α-cristobalite SiO2(101) slab with 4.9 single Si–OH groups per square nanometer of surface, reaction O-B(OiPr)2* + H2O → O-B(OH)(OiPr)* + iPrOH (co-reactant's ligand exchange; following O-H* + B(OiPr)3 → O-B(OiPr)2* + iPrOH; the grafted B is bonded to one O of the surface), 1.63 nm² supercell by r²SCAN+rVV10 -> transition-state ν_imag (lower bound) 669 1/cm